DFT results

r2SCAN+rVV10 gives a-Hf0.59Ti0.41Ox (remark: a learned potential made the glass; this method failed its lab check; its conductivities tend to be low) an Allen-Feldman thermal conductivity at 300 K of 0.894 W/(m·K) and a D_th at 300 K of 0.345 mm²/s. r2SCAN+rVV10 predicts that a-Se0.7Ge0.18Te0.12 (remark: a learned potential made the glass) has a specific heat capacity in the harmonic approximation at 100 K of 0.210 J/(g K), a specific heat capacity in the harmonic approximation at 150 K of 0.248 J/(g K), a specific heat capacity in the harmonic approximation at 200 K of 0.267 J/(g K), a specific heat capacity in the harmonic approximation at 250 K of 0.277 J/(g K), a specific heat capacity in the harmonic approximation at 300 K of 0.283 J/(g K) and a specific heat capacity in the harmonic approximation at 400 K of 0.290 J/(g K). r2SCAN with HSE06's shift gives amorphous silicon zirconium oxynitride (Si0.94Zr0.06O0.096N1.27) (remark: a learned potential made the glass) a computed Tauc-plot optical bandgap of 3.579 eV and a n (λ = 633 nm) of 2.064. r2SCAN with HSE06's shift gives a-Ta0.89Si0.11O2.45 (remark: a learned potential made the glass) a computed Tauc-plot optical bandgap of 4.758 eV and a n (λ = 633 nm) of 2.049.